## Sr6Au2Ga (Fmmm)
r2SCAN+rVV10 results
rigidity modulus: 14.3 GPa
elastic modulus: 35.9 GPa
negative ratio of transverse to axial strain: 0.26
D_calc: 5.10 g/cm3
incompressibility K: 24.1 GPa
Ranganathan–Ostoja-Starzewski anisotropy index: 0.40

## La2Y2Ag (I4/mmm)
DFT-r2SCAN results
rigidity modulus: 24.2 GPa
elastic modulus: 60.4 GPa
negative ratio of transverse to axial strain: 0.25
D_calc: 5.99 g/cm3
incompressibility K: 39.8 GPa
Ranganathan–Ostoja-Starzewski anisotropy index: 0.58

## CaMn4P2 (Cmmm)
DFT-r2SCAN results
rigidity modulus: 30.7 GPa
elastic modulus: 80.2 GPa
negative ratio of transverse to axial strain: 0.31
D_calc: 4.70 g/cm3
incompressibility K: 67.6 GPa
Ranganathan–Ostoja-Starzewski anisotropy index: 2.5

## Ta4MoRh (P4/mmm)
DFT-r2SCAN results
rigidity modulus: 77.9 GPa
elastic modulus: 210 GPa
negative ratio of transverse to axial strain: 0.35
D_calc: 15.2 g/cm3
incompressibility K: 235 GPa
Ranganathan–Ostoja-Starzewski anisotropy index: 0.15

## CsAgCl2 (Cmcm)
r2SCAN+rVV10 results
rigidity modulus: 9.2 GPa
elastic modulus: 24.8 GPa
negative ratio of transverse to axial strain: 0.34
D_calc: 4.47 g/cm3
incompressibility K: 25.5 GPa
Ranganathan–Ostoja-Starzewski anisotropy index: 0.50

## Ca2ScHfP4 (P2/m)
DFT-r2SCAN results
rigidity modulus: 46.1 GPa
elastic modulus: 116 GPa
negative ratio of transverse to axial strain: 0.26
D_calc: 4.18 g/cm3
incompressibility K: 81.2 GPa
Ranganathan–Ostoja-Starzewski anisotropy index: 1.0

## RbAgO (I4/mmm)
DFT-r2SCAN results
rigidity modulus: 11.6 GPa
elastic modulus: 30.8 GPa
negative ratio of transverse to axial strain: 0.32
D_calc: 4.76 g/cm3
incompressibility K: 29.1 GPa
Ranganathan–Ostoja-Starzewski anisotropy index: 0.98

## Cd5ZnO6 (C2/m)
DFT-r2SCAN results
rigidity modulus: 54.6 GPa
elastic modulus: 146 GPa
negative ratio of transverse to axial strain: 0.34
D_calc: 8.02 g/cm3
incompressibility K: 152 GPa
Ranganathan–Ostoja-Starzewski anisotropy index: 0.02